| Crystal | Symmetry | Functional | E_surf [J/m2] | Work function [eV] |
|---|---|---|---|---|
| PbSn3 | No. 115 | r2SCAN+rVV10, for its lowest face | 0.61 | 4.19 |
| CaMgSb | No. 139 | r2SCAN+rVV10, for its lowest face | 0.58 | 2.56 |
| PdCrO2 | No. 166 | r2SCAN, for its lowest face | 1.31 | 4.70 |
| Ni3Si | Pm-3m | r2SCAN, for its lowest face | 2.17 | 5.08 |
| ScTiO | No. 129 | r2SCAN, for its lowest face | 1.15 | 1.59 |
| ScZr2Bi | No. 63 | r2SCAN+rVV10, for its lowest face | 0.92 | 3.00 |
| Ba2Ta15O32 | No. 148 | r2SCAN, for its lowest face | 1.02 | 4.35 |
| Mn5SiB2 | No. 140 | r2SCAN, for its lowest face | 2.12 | 4.60 |
| Nd4ZnTe3 | Cmmm | r2SCAN+rVV10, for its lowest face | 0.68 | 3.20 |